Relaxed structures from a DFT study of these cases:
- a 2-atom Rh cluster on bare monoclinic ZrO2(-111)
- a single Rh adatom on bare monoclinic ZrO2(-111)
- a 3-atom Rh cluster on bare monoclinic ZrO2(-111)
- a 4-atom Rh cluster on bare monoclinic ZrO2(-111)
- a 5-atom Rh cluster on bare monoclinic ZrO2(-111)
- a 6-atom Rh cluster on bare monoclinic ZrO2(-111)

They can include metastable forms and reference structures, such as a clean host or a free molecule. Learned potentials proposed many of the starting structures, and made any amorphous part.

A slab (O72Rh2Zr36), relaxed in PBEsol with the first 36 atoms held:
110
Lattice="11.9703 0 0 -4.9808 11.1149 0 0 0 27.3" pbc="T T F"
O 8.003 3.232 2
O 2.352 6.937 2
O -3.298 10.642 2
O 10.682 0.442 2.446
O 5.032 4.147 2.446
O -0.619 7.852 2.446
O 4.436 0.532 2.537
O -1.214 4.237 2.537
O 5.106 7.942 2.537
O 8.232 0.659 2.926
Zr 9.528 2.347 2.899
O 2.582 4.364 2.926
Zr 3.877 6.052 2.899
O -3.069 8.069 2.926
Zr -1.773 9.757 2.899
O 1.8 2.027 3.142
O 8.12 5.732 3.142
O 2.47 9.437 3.142
Zr 3.832 2.599 3.155
Zr -1.819 6.304 3.155
Zr 4.501 10.009 3.155
Zr 6.307 0.128 3.431
Zr 0.589 0.353 3.428
Zr 0.657 3.833 3.431
Zr 6.909 4.058 3.428
Zr 6.976 7.538 3.431
Zr 1.258 7.762 3.428
O 5.876 2.143 3.948
O 0.226 5.848 3.948
O 6.546 9.553 3.948
O -0.562 2.257 4.149
O 5.758 5.962 4.149
O 0.108 9.667 4.149
O 8.593 3.098 4.498
O 2.943 6.803 4.498
O -2.708 10.508 4.498
O 3.766 2.955 5.123
O -1.874 6.65 5.135
O 4.444 10.366 5.133
O 6.684 0.197 5.509
O 1.04 3.924 5.502
O 7.362 7.621 5.501
O 0.243 0.297 5.729
O 6.56 4.018 5.724
O 0.92 7.718 5.726
Zr -0.108 5.763 6.036
Zr 6.204 9.471 6.035
Zr 5.537 2.07 6.053
O 4.256 0.458 6.234
O -1.397 4.178 6.201
O 4.913 7.882 6.172
Zr -0.268 2.295 6.276
Zr 6.04 5.999 6.278
Zr 0.394 9.701 6.291
Zr 8.61 3.594 6.501
Zr 2.962 7.324 6.502
Zr -2.693 11.01 6.504
O 9.759 1.723 6.603
O 4.093 5.448 6.617
O -1.58 9.127 6.56
Zr 8.453 0.143 6.748
Zr -2.845 7.544 6.738
Zr 2.808 3.835 6.754
O 1.769 1.888 7.059
O 8.101 5.591 7.055
O 2.438 9.312 7.09
O 7.327 1.987 7.229
O 1.652 5.698 7.284
O -4.015 9.368 7.288
O 4.502 2.942 7.607
O -1.065 6.673 7.655
O 5.238 10.336 7.655
O -0.238 2.824 8.291
O 6.113 6.597 8.289
O 0.343 10.042 8.342
O 3.256 7.375 8.643
O -2.436 11.021 8.627
O 8.942 3.683 8.664
O 8.122 0.047 8.834
O -3.174 7.445 8.848
O 2.444 3.759 8.868
Zr 1.404 1.819 9.34
O 6.442 3.888 9.25
Zr 7.838 5.535 9.291
Zr 7.751 2.071 9.387
Zr 2.034 5.798 9.355
Zr 2.107 9.274 9.367
Zr -3.649 9.449 9.358
O 5.669 1.465 9.451
O 0.213 0.131 9.635
Zr 4.431 3.263 9.648
Zr -1.112 7.009 9.631
Zr 5.177 10.699 9.63
O 0.923 7.61 9.776
Zr -1.166 3.554 9.891
O 0.118 5.258 9.851
Zr 5.111 7.221 9.866
Zr -0.629 10.907 9.883
O 6.45 8.885 9.965
O 9.69 1.619 10.158
O 3.861 5.424 10.248
O 3.268 1.675 10.322
O -2.302 5.494 10.346
O -1.768 9.076 10.274
O 3.978 9.149 10.334
O 0.351 2.659 10.783
O 6.582 6.118 10.806
O 1.063 10.28 10.837
Rh 6.521 3.943 11.208
Rh 6.244 1.368 11.322

A slab (O72Rh2Zr36), relaxed in rev-vdW-DF2 with the first 36 atoms held:
110
Lattice="11.9703 0 0 -4.9808 11.1149 0 0 0 27.3" pbc="T T F"
O 8.003 3.232 2
O 2.352 6.937 2
O -3.298 10.642 2
O 10.682 0.442 2.446
O 5.032 4.147 2.446
O -0.619 7.852 2.446
O 4.436 0.532 2.537
O -1.214 4.237 2.537
O 5.106 7.942 2.537
O 8.232 0.659 2.926
Zr 9.528 2.347 2.899
O 2.582 4.364 2.926
Zr 3.877 6.052 2.899
O -3.069 8.069 2.926
Zr -1.773 9.757 2.899
O 1.8 2.027 3.142
O 8.12 5.732 3.142
O 2.47 9.437 3.142
Zr 3.832 2.599 3.155
Zr -1.819 6.304 3.155
Zr 4.501 10.009 3.155
Zr 6.307 0.128 3.431
Zr 0.589 0.353 3.428
Zr 0.657 3.833 3.431
Zr 6.909 4.058 3.428
Zr 6.976 7.538 3.431
Zr 1.258 7.762 3.428
O 5.876 2.143 3.948
O 0.226 5.848 3.948
O 6.546 9.553 3.948
O -0.562 2.257 4.149
O 5.758 5.962 4.149
O 0.108 9.667 4.149
O 8.593 3.098 4.498
O 2.943 6.803 4.498
O -2.708 10.508 4.498
O 3.764 2.96 5.14
O -1.878 6.653 5.15
O 4.441 10.374 5.148
O 6.691 0.2 5.524
O 1.047 3.925 5.518
O 7.369 7.623 5.516
O 6.557 4.016 5.746
O 0.915 7.715 5.747
O 0.239 0.297 5.752
Zr 5.538 2.074 6.076
Zr -0.106 5.767 6.058
Zr 6.205 9.476 6.057
O -1.4 4.178 6.222
O 4.911 7.882 6.188
O 4.254 0.458 6.251
Zr -0.268 2.298 6.303
Zr 6.041 6.001 6.304
Zr 0.394 9.702 6.316
Zr 8.608 3.588 6.525
Zr 2.961 7.318 6.524
Zr -2.694 11.005 6.526
O 9.757 1.719 6.63
O 4.093 5.442 6.642
O -1.58 9.123 6.58
Zr 8.449 0.134 6.779
Zr 2.808 3.825 6.784
Zr -2.846 7.535 6.767
O 1.772 1.886 7.089
O 8.102 5.588 7.087
O 2.441 9.309 7.114
O 7.316 1.983 7.276
O 1.646 5.691 7.323
O -4.022 9.365 7.327
O 4.51 2.93 7.657
O -1.062 6.662 7.7
O 5.239 10.322 7.701
O -0.245 2.814 8.338
O 6.104 6.591 8.331
O 0.34 10.038 8.383
O 8.944 3.68 8.705
O 3.26 7.371 8.678
O -2.422 11.018 8.663
O 8.119 0.042 8.885
O 2.446 3.752 8.916
O -3.173 7.442 8.892
O 6.44 3.891 9.332
Zr 7.835 5.537 9.346
Zr 1.407 1.82 9.397
Zr 7.748 2.067 9.447
Zr 2.032 5.792 9.408
Zr 2.107 9.267 9.421
Zr -3.65 9.446 9.411
O 5.674 1.456 9.542
O 0.213 0.133 9.682
Zr 4.43 3.26 9.715
Zr -1.115 7.003 9.692
Zr 5.176 10.694 9.691
O 0.921 7.601 9.833
O 0.116 5.246 9.902
Zr 5.108 7.219 9.931
Zr -0.63 10.895 9.949
Zr -1.173 3.546 9.957
O 6.451 8.884 10.024
O 9.687 1.615 10.237
O 3.858 5.419 10.322
O 3.264 1.668 10.403
O -2.309 5.489 10.425
O -1.777 9.071 10.353
O 3.972 9.14 10.414
O 0.358 2.655 10.854
O 6.599 6.144 10.873
O 1.058 10.24 10.903
Rh 6.54 3.934 11.313
Rh 6.267 1.355 11.431

A slab (O72Rh3Zr36, net moment 3 μB), relaxed in r2SCAN+rVV10 with the first 36 atoms held:
111
Lattice="11.9703 0 0 -4.9808 11.1149 0 0 0 27.3" pbc="T T F"
O 8.003 3.232 2
O 2.352 6.937 2
O -3.298 10.642 2
O 10.682 0.442 2.446
O 5.032 4.147 2.446
O -0.619 7.852 2.446
O 4.436 0.532 2.537
O -1.214 4.237 2.537
O 5.106 7.942 2.537
O 8.232 0.659 2.926
Zr 9.528 2.347 2.899
O 2.582 4.364 2.926
Zr 3.877 6.052 2.899
O -3.069 8.069 2.926
Zr -1.773 9.757 2.899
O 1.8 2.027 3.142
O 8.12 5.732 3.142
O 2.47 9.437 3.142
Zr 3.832 2.599 3.155
Zr -1.819 6.304 3.155
Zr 4.501 10.009 3.155
Zr 6.307 0.128 3.431
Zr 0.589 0.353 3.428
Zr 0.657 3.833 3.431
Zr 6.909 4.058 3.428
Zr 6.976 7.538 3.431
Zr 1.258 7.762 3.428
O 5.876 2.143 3.948
O 0.226 5.848 3.948
O 6.546 9.553 3.948
O -0.562 2.257 4.149
O 5.758 5.962 4.149
O 0.108 9.667 4.149
O 8.593 3.098 4.498
O 2.943 6.803 4.498
O -2.708 10.508 4.498
O 3.769 2.968 5.128
O -1.871 6.654 5.139
O 4.445 10.371 5.141
O 6.69 0.19 5.512
O 1.045 3.925 5.511
O 7.366 7.623 5.508
O 0.242 0.304 5.739
O 6.559 4.021 5.731
O 0.924 7.721 5.734
Zr -0.102 5.772 6.047
Zr 6.208 9.48 6.045
Zr 5.542 2.075 6.059
O 4.258 0.462 6.223
O -1.389 4.181 6.218
O 4.918 7.883 6.178
Zr -0.273 2.3 6.302
Zr 6.041 5.997 6.294
Zr 0.392 9.699 6.291
Zr 8.615 3.594 6.507
Zr 2.974 7.325 6.515
Zr -2.688 11.022 6.508
O 9.753 1.721 6.609
O 4.098 5.442 6.639
O -1.58 9.135 6.569
Zr -2.846 7.546 6.743
Zr 8.45 0.138 6.762
Zr 2.805 3.825 6.76
O 1.77 1.898 7.076
O 8.111 5.592 7.067
O 2.445 9.314 7.113
O 7.317 1.984 7.227
O 1.654 5.7 7.303
O -4.016 9.383 7.298
O 4.495 2.906 7.632
O -1.056 6.687 7.663
O 5.241 10.334 7.679
O -0.257 2.789 8.335
O 6.126 6.618 8.306
O 0.355 10.08 8.343
O -2.423 11.031 8.635
O 8.963 3.661 8.667
O 3.274 7.363 8.661
O 8.137 0.081 8.87
O 2.462 3.766 8.887
O -3.168 7.464 8.851
O 6.441 3.932 9.227
Zr 7.829 5.535 9.309
Zr 1.4 1.848 9.389
Zr 7.718 2.106 9.401
Zr 2.049 5.798 9.377
Zr 2.107 9.295 9.4
Zr -3.639 9.46 9.372
O 5.685 1.488 9.584
Zr -1.103 7.036 9.64
O 0.232 0.143 9.683
Zr 4.464 3.297 9.657
Zr 5.199 10.68 9.662
O 0.127 5.271 9.849
O 0.94 7.619 9.785
Zr -1.181 3.601 9.949
Zr 5.129 7.231 9.897
Zr -0.628 10.915 9.882
O 6.452 8.902 9.972
O 9.738 1.59 10.282
O 3.906 5.402 10.276
O -2.292 5.53 10.342
O -1.76 9.093 10.294
O 3.298 1.691 10.36
O 3.979 9.148 10.366
O 0.369 2.708 10.829
O 6.621 6.188 10.844
O 1.038 10.274 10.845
Rh 6.637 4.045 11.424
Rh 6.315 1.493 11.501
Rh 8.634 2.491 11.887

A slab (O72Rh3Zr36, net moment 3 μB), relaxed in r2SCAN+rVV10 with the first 36 atoms held:
111
Lattice="11.9703 0 0 -4.9808 11.1149 0 0 0 27.3" pbc="T T F"
O 8.003 3.232 2
O 2.352 6.937 2
O -3.298 10.642 2
O 10.682 0.442 2.446
O 5.032 4.147 2.446
O -0.619 7.852 2.446
O 4.436 0.532 2.537
O -1.214 4.237 2.537
O 5.106 7.942 2.537
O 8.232 0.659 2.926
Zr 9.528 2.347 2.899
O 2.582 4.364 2.926
Zr 3.877 6.052 2.899
O -3.069 8.069 2.926
Zr -1.773 9.757 2.899
O 1.8 2.027 3.142
O 8.12 5.732 3.142
O 2.47 9.437 3.142
Zr 3.832 2.599 3.155
Zr -1.819 6.304 3.155
Zr 4.501 10.009 3.155
Zr 6.307 0.128 3.431
Zr 0.589 0.353 3.428
Zr 0.657 3.833 3.431
Zr 6.909 4.058 3.428
Zr 6.976 7.538 3.431
Zr 1.258 7.762 3.428
O 5.876 2.143 3.948
O 0.226 5.848 3.948
O 6.546 9.553 3.948
O -0.562 2.257 4.149
O 5.758 5.962 4.149
O 0.108 9.667 4.149
O 8.593 3.098 4.498
O 2.943 6.803 4.498
O -2.708 10.508 4.498
O 3.77 2.971 5.128
O -1.871 6.657 5.139
O 4.445 10.374 5.142
O 6.69 0.192 5.512
O 1.045 3.926 5.512
O 7.366 7.624 5.51
O 0.243 0.305 5.74
O 6.56 4.021 5.732
O 0.925 7.721 5.736
Zr -0.102 5.771 6.049
Zr 6.208 9.48 6.047
Zr 5.541 2.073 6.06
O 4.255 0.463 6.215
O -1.392 4.181 6.214
O 4.916 7.884 6.171
Zr -0.271 2.3 6.305
Zr 6.041 5.997 6.296
Zr 0.394 9.7 6.291
Zr 8.614 3.594 6.506
Zr 2.974 7.328 6.515
Zr -2.688 11.025 6.509
O 9.756 1.721 6.615
O 4.101 5.441 6.644
O -1.577 9.135 6.576
Zr -2.845 7.549 6.742
Zr 8.45 0.14 6.763
Zr 2.807 3.826 6.759
O 1.77 1.899 7.076
O 8.112 5.592 7.069
O 2.447 9.316 7.11
O 7.318 1.984 7.229
O 1.655 5.7 7.305
O -4.014 9.385 7.299
O 4.492 2.902 7.632
O -1.055 6.684 7.664
O 5.242 10.331 7.682
O -0.254 2.794 8.338
O 6.127 6.627 8.304
O 0.358 10.087 8.339
O -2.422 11.033 8.638
O 8.961 3.66 8.671
O 3.279 7.364 8.66
O 8.141 0.086 8.876
O 2.466 3.767 8.891
O -3.167 7.466 8.851
O 6.437 3.938 9.216
Zr 7.836 5.538 9.306
Zr 1.406 1.847 9.393
Zr 7.722 2.109 9.405
Zr 2.053 5.798 9.378
Zr 2.108 9.297 9.402
Zr -3.636 9.461 9.373
O 5.691 1.491 9.59
Zr -1.101 7.038 9.641
O 0.231 0.147 9.682
Zr 4.467 3.301 9.658
Zr 5.2 10.682 9.665
O 0.941 7.62 9.77
O 0.134 5.272 9.863
Zr 5.13 7.239 9.892
Zr -0.619 10.917 9.886
Zr -1.174 3.605 9.952
O 6.456 8.907 9.979
O 9.732 1.595 10.296
O 3.91 5.406 10.276
O -2.286 5.53 10.341
O -1.757 9.089 10.29
O 3.302 1.69 10.368
O 3.983 9.148 10.369
O 0.372 2.705 10.832
O 6.63 6.196 10.843
O 1.035 10.259 10.84
Rh 6.63 4.077 11.405
Rh 6.291 1.55 11.517
Rh 8.625 2.512 11.892

A slab (O72Rh3Zr36, net moment 3 μB), relaxed in r2SCAN+rVV10 with the first 36 atoms held:
111
Lattice="11.9703 0 0 -4.9808 11.1149 0 0 0 27.3" pbc="T T F"
O 8.003 3.232 2
O 2.352 6.937 2
O -3.298 10.642 2
O 10.682 0.442 2.446
O 5.032 4.147 2.446
O -0.619 7.852 2.446
O 4.436 0.532 2.537
O -1.214 4.237 2.537
O 5.106 7.942 2.537
O 8.232 0.659 2.926
Zr 9.528 2.347 2.899
O 2.582 4.364 2.926
Zr 3.877 6.052 2.899
O -3.069 8.069 2.926
Zr -1.773 9.757 2.899
O 1.8 2.027 3.142
O 8.12 5.732 3.142
O 2.47 9.437 3.142
Zr 3.832 2.599 3.155
Zr -1.819 6.304 3.155
Zr 4.501 10.009 3.155
Zr 6.307 0.128 3.431
Zr 0.589 0.353 3.428
Zr 0.657 3.833 3.431
Zr 6.909 4.058 3.428
Zr 6.976 7.538 3.431
Zr 1.258 7.762 3.428
O 5.876 2.143 3.948
O 0.226 5.848 3.948
O 6.546 9.553 3.948
O -0.562 2.257 4.149
O 5.758 5.962 4.149
O 0.108 9.667 4.149
O 8.593 3.098 4.498
O 2.943 6.803 4.498
O -2.708 10.508 4.498
O 3.779 2.951 5.14
O -1.875 6.669 5.142
O 4.438 10.379 5.128
O 6.695 0.221 5.512
O 1.047 3.919 5.509
O 7.359 7.601 5.513
O 0.239 0.316 5.732
O 6.575 4.016 5.736
O 0.912 7.714 5.741
Zr 5.549 2.067 6.048
Zr -0.112 5.774 6.048
Zr 6.211 9.483 6.06
O 4.259 0.476 6.216
O -1.404 4.178 6.174
O 4.926 7.872 6.222
Zr -0.279 2.292 6.295
Zr 6.043 5.994 6.293
Zr 0.398 9.709 6.304
Zr 8.624 3.622 6.516
Zr 2.962 7.318 6.509
Zr -2.687 11.005 6.506
O 9.75 1.737 6.642
O 4.072 5.429 6.573
O -1.545 9.131 6.615
Zr 2.805 3.843 6.742
Zr 8.457 0.122 6.759
Zr -2.851 7.55 6.763
O 1.792 1.887 7.067
O 8.098 5.609 7.113
O 2.439 9.308 7.078
O -3.982 9.395 7.227
O 7.305 1.995 7.306
O 1.635 5.678 7.3
O 5.162 10.316 7.631
O 4.596 2.979 7.665
O -1.08 6.625 7.682
O -0.192 2.92 8.305
O 6.005 6.371 8.343
O 0.414 10.206 8.337
O 3.228 7.325 8.637
O 8.929 3.658 8.662
O -2.34 11.072 8.671
O 8.114 0.06 8.89
O 2.483 3.759 8.853
O -3.163 7.493 8.874
O 0.115 0.232 9.223
Zr 1.515 1.832 9.308
Zr 7.703 2.092 9.38
Zr 7.758 5.59 9.405
Zr 2.013 5.754 9.374
Zr 2.072 9.256 9.392
Zr -3.581 9.518 9.404
Zr 4.55 3.332 9.643
O 6.354 8.896 9.576
Zr -1.122 6.976 9.664
O 0.9 7.554 9.678
Zr 5.133 10.707 9.657
O 6.592 3.914 9.783
O 5.782 1.565 9.859
Zr -1.189 3.528 9.896
Zr 5.026 7.212 9.884
O 0.135 5.197 9.979
Zr -0.506 11.013 9.951
O 9.559 1.695 10.278
O 3.362 1.825 10.344
O 3.893 5.385 10.294
O -1.563 8.999 10.284
O -2.339 5.442 10.37
O 3.967 9.098 10.365
O 0.309 2.482 10.843
O 6.688 6.565 10.845
O 1.041 10.116 10.83
Rh 0.323 0.341 11.4
Rh 6.97 8.923 11.501
Rh -2.668 9.881 11.9

A slab (O72Rh3Zr36, net moment 3 μB), relaxed in r2SCAN+rVV10 with the first 36 atoms held:
111
Lattice="11.9703 0 0 -4.9808 11.1149 0 0 0 27.3" pbc="T T F"
O 8.003 3.232 2
O 2.352 6.937 2
O -3.298 10.642 2
O 10.682 0.442 2.446
O 5.032 4.147 2.446
O -0.619 7.852 2.446
O 4.436 0.532 2.537
O -1.214 4.237 2.537
O 5.106 7.942 2.537
O 8.232 0.659 2.926
Zr 9.528 2.347 2.899
O 2.582 4.364 2.926
Zr 3.877 6.052 2.899
O -3.069 8.069 2.926
Zr -1.773 9.757 2.899
O 1.8 2.027 3.142
O 8.12 5.732 3.142
O 2.47 9.437 3.142
Zr 3.832 2.599 3.155
Zr -1.819 6.304 3.155
Zr 4.501 10.009 3.155
Zr 6.307 0.128 3.431
Zr 0.589 0.353 3.428
Zr 0.657 3.833 3.431
Zr 6.909 4.058 3.428
Zr 6.976 7.538 3.431
Zr 1.258 7.762 3.428
O 5.876 2.143 3.948
O 0.226 5.848 3.948
O 6.546 9.553 3.948
O -0.562 2.257 4.149
O 5.758 5.962 4.149
O 0.108 9.667 4.149
O 8.593 3.098 4.498
O 2.943 6.803 4.498
O -2.708 10.508 4.498
O 3.768 2.962 5.127
O -1.872 6.657 5.141
O 4.447 10.373 5.14
O 6.689 0.195 5.516
O 1.042 3.926 5.509
O 7.367 7.623 5.509
O 0.242 0.299 5.74
O 6.561 4.02 5.733
O 0.922 7.721 5.734
Zr -0.105 5.771 6.05
Zr 5.541 2.076 6.067
Zr 6.209 9.478 6.05
O 4.26 0.461 6.243
O -1.395 4.182 6.209
O 4.916 7.885 6.174
Zr -0.27 2.296 6.291
Zr 6.04 5.999 6.292
Zr 0.392 9.699 6.302
Zr 8.615 3.595 6.509
Zr 2.97 7.326 6.509
Zr -2.687 11.014 6.511
O 9.76 1.722 6.614
O 4.095 5.45 6.631
O -1.58 9.13 6.567
Zr -2.845 7.544 6.748
Zr 8.453 0.139 6.758
Zr 2.806 3.833 6.757
O 1.775 1.891 7.069
O 8.108 5.593 7.065
O 2.446 9.312 7.105
O 7.328 1.985 7.243
O 1.652 5.703 7.3
O -4.014 9.374 7.307
O 4.498 2.94 7.618
O -1.058 6.678 7.676
O 5.239 10.329 7.681
O -0.234 2.823 8.312
O 6.119 6.615 8.306
O 0.346 10.03 8.361
O -2.421 11.027 8.643
O 8.95 3.675 8.674
O 3.266 7.375 8.66
O 8.121 0.055 8.857
O 2.456 3.763 8.88
O -3.168 7.45 8.866
O 6.449 3.91 9.235
Zr 7.837 5.527 9.302
Zr 1.417 1.832 9.366
Zr 7.74 2.078 9.406
Zr 2.037 5.796 9.378
Zr 2.12 9.272 9.384
Zr -3.644 9.449 9.386
O 5.67 1.461 9.481
O 0.221 0.139 9.652
Zr 4.457 3.288 9.656
Zr -1.108 7.016 9.66
Zr 5.185 10.709 9.662
O 0.934 7.616 9.812
Zr -1.168 3.554 9.921
O 0.121 5.259 9.861
Zr 5.118 7.224 9.895
Zr -0.622 10.93 9.891
O 6.461 8.883 10.002
O 9.689 1.624 10.18
O 3.284 1.695 10.348
O 3.876 5.415 10.263
O -1.761 9.084 10.305
O -2.303 5.494 10.366
O 3.982 9.152 10.367
O 0.363 2.668 10.811
O 6.578 6.09 10.832
O 1.085 10.31 10.857
Rh 6.603 3.927 11.323
Rh 6.304 1.333 11.448
Rh 6.878 2.717 13.372

A slab (O72Rh3Zr36, net moment 1 μB), relaxed in r2SCAN+rVV10 with the first 36 atoms held:
111
Lattice="11.9703 0 0 -4.9808 11.1149 0 0 0 27.3" pbc="T T F"
O 8.003 3.232 2
O 2.352 6.937 2
O -3.298 10.642 2
O 10.682 0.442 2.446
O 5.032 4.147 2.446
O -0.619 7.852 2.446
O 4.436 0.532 2.537
O -1.214 4.237 2.537
O 5.106 7.942 2.537
O 8.232 0.659 2.926
Zr 9.528 2.347 2.899
O 2.582 4.364 2.926
Zr 3.877 6.052 2.899
O -3.069 8.069 2.926
Zr -1.773 9.757 2.899
O 1.8 2.027 3.142
O 8.12 5.732 3.142
O 2.47 9.437 3.142
Zr 3.832 2.599 3.155
Zr -1.819 6.304 3.155
Zr 4.501 10.009 3.155
Zr 6.307 0.128 3.431
Zr 0.589 0.353 3.428
Zr 0.657 3.833 3.431
Zr 6.909 4.058 3.428
Zr 6.976 7.538 3.431
Zr 1.258 7.762 3.428
O 5.876 2.143 3.948
O 0.226 5.848 3.948
O 6.546 9.553 3.948
O -0.562 2.257 4.149
O 5.758 5.962 4.149
O 0.108 9.667 4.149
O 8.593 3.098 4.498
O 2.943 6.803 4.498
O -2.708 10.508 4.498
O 3.769 2.964 5.127
O -1.871 6.659 5.141
O 4.447 10.374 5.14
O 6.69 0.195 5.516
O 1.044 3.926 5.508
O 7.367 7.624 5.508
O 0.241 0.3 5.739
O 6.559 4.019 5.733
O 0.922 7.723 5.734
Zr -0.105 5.772 6.048
Zr 6.208 9.479 6.049
Zr 5.542 2.076 6.067
O 4.258 0.46 6.234
O -1.395 4.183 6.204
O 4.915 7.884 6.169
Zr -0.27 2.299 6.289
Zr 6.041 6 6.292
Zr 0.391 9.702 6.3
Zr 8.614 3.594 6.508
Zr 2.972 7.324 6.507
Zr -2.688 11.014 6.51
O 9.76 1.724 6.614
O 4.098 5.448 6.638
O -1.579 9.131 6.57
Zr -2.845 7.544 6.748
Zr 8.454 0.142 6.76
Zr 2.806 3.831 6.758
O 1.775 1.891 7.068
O 8.111 5.595 7.061
O 2.447 9.312 7.108
O 7.326 1.984 7.247
O 1.652 5.705 7.299
O -4.017 9.374 7.308
O 4.492 2.924 7.62
O -1.058 6.678 7.675
O 5.237 10.328 7.683
O -0.233 2.826 8.31
O 6.127 6.629 8.302
O 0.347 10.039 8.36
O -2.421 11.025 8.639
O 8.954 3.675 8.669
O 3.268 7.377 8.658
O 8.122 0.059 8.86
O 2.454 3.767 8.879
O -3.166 7.452 8.866
O 6.445 3.921 9.198
Zr 7.839 5.527 9.297
Zr 1.417 1.835 9.363
Zr 7.738 2.089 9.412
Zr 2.037 5.799 9.376
Zr 2.13 9.271 9.37
Zr -3.647 9.45 9.386
O 5.68 1.463 9.508
O 0.221 0.14 9.644
Zr 4.46 3.29 9.658
Zr -1.107 7.015 9.658
Zr 5.184 10.711 9.664
O 0.934 7.623 9.804
Zr -1.169 3.554 9.92
O 0.123 5.263 9.864
Zr 5.122 7.217 9.894
Zr -0.632 10.927 9.888
O 6.463 8.884 10.012
O 9.691 1.63 10.181
O 3.283 1.695 10.34
O 3.875 5.419 10.264
O -1.76 9.09 10.306
O -2.3 5.492 10.365
O 3.982 9.152 10.363
O 0.364 2.671 10.808
O 6.576 6.071 10.825
O 1.093 10.316 10.857
Rh 6.59 3.89 11.274
Rh 6.291 1.26 11.463
Rh 6.749 2.709 13.363

A slab (O72Rh3Zr36, net moment 3 μB), relaxed in PBEsol with the first 36 atoms held:
111
Lattice="11.9703 0 0 -4.9808 11.1149 0 0 0 27.3" pbc="T T F"
O 8.003 3.232 2
O 2.352 6.937 2
O -3.298 10.642 2
O 10.682 0.442 2.446
O 5.032 4.147 2.446
O -0.619 7.852 2.446
O 4.436 0.532 2.537
O -1.214 4.237 2.537
O 5.106 7.942 2.537
O 8.232 0.659 2.926
Zr 9.528 2.347 2.899
O 2.582 4.364 2.926
Zr 3.877 6.052 2.899
O -3.069 8.069 2.926
Zr -1.773 9.757 2.899
O 1.8 2.027 3.142
O 8.12 5.732 3.142
O 2.47 9.437 3.142
Zr 3.832 2.599 3.155
Zr -1.819 6.304 3.155
Zr 4.501 10.009 3.155
Zr 6.307 0.128 3.431
Zr 0.589 0.353 3.428
Zr 0.657 3.833 3.431
Zr 6.909 4.058 3.428
Zr 6.976 7.538 3.431
Zr 1.258 7.762 3.428
O 5.876 2.143 3.948
O 0.226 5.848 3.948
O 6.546 9.553 3.948
O -0.562 2.257 4.149
O 5.758 5.962 4.149
O 0.108 9.667 4.149
O 8.593 3.098 4.498
O 2.943 6.803 4.498
O -2.708 10.508 4.498
O 3.777 2.943 5.134
O -1.877 6.659 5.135
O 4.434 10.369 5.122
O 6.691 0.22 5.505
O 1.042 3.918 5.501
O 7.353 7.597 5.507
O 0.238 0.315 5.719
O 6.576 4.014 5.726
O 0.913 7.711 5.731
Zr 5.545 2.059 6.034
Zr -0.116 5.766 6.034
Zr 6.204 9.476 6.047
O 4.258 0.472 6.212
O -1.406 4.175 6.172
O 4.923 7.869 6.225
Zr -0.279 2.291 6.28
Zr 6.045 5.994 6.285
Zr 0.4 9.709 6.294
Zr 8.618 3.617 6.507
Zr 2.954 7.314 6.503
Zr -2.691 11.001 6.495
O 9.747 1.738 6.622
O 4.069 5.428 6.558
O -1.545 9.128 6.599
Zr 2.806 3.846 6.733
Zr 8.456 0.126 6.754
Zr -2.848 7.551 6.752
O 1.789 1.884 7.048
O 8.092 5.606 7.104
O 2.432 9.306 7.068
O -3.979 9.392 7.199
O 7.305 1.99 7.29
O 1.636 5.673 7.286
O 4.593 2.982 7.645
O 5.162 10.332 7.609
O -1.079 6.627 7.66
O -0.194 2.907 8.287
O 5.995 6.349 8.331
O 0.402 10.193 8.326
O 8.923 3.651 8.646
O 3.213 7.324 8.626
O -2.346 11.069 8.653
O 2.479 3.751 8.835
O 8.102 0.052 8.874
O -3.163 7.483 8.851
O 0.103 0.221 9.207
Zr 1.522 1.824 9.276
Zr 7.699 2.089 9.358
Zr 7.752 5.583 9.379
Zr 2.011 5.749 9.355
Zr 2.058 9.245 9.37
Zr -3.589 9.511 9.368
O 6.336 8.883 9.501
Zr 4.548 3.325 9.615
Zr -1.127 6.955 9.64
Zr 5.118 10.691 9.638
O 0.891 7.539 9.668
O 5.777 1.561 9.84
O 6.589 3.908 9.768
Zr -1.195 3.504 9.87
Zr 5.022 7.207 9.865
Zr -0.513 11.009 9.935
O 0.133 5.178 9.96
O 9.546 1.692 10.246
O 3.363 1.819 10.312
O -2.339 5.425 10.331
O 3.891 5.377 10.263
O -1.569 8.986 10.276
O 3.962 9.089 10.336
O 0.29 2.426 10.817
O 6.696 6.583 10.821
O 1.029 10.106 10.807
Rh 0.369 0.302 11.3
Rh 6.957 8.923 11.42
Rh -2.684 9.781 11.859
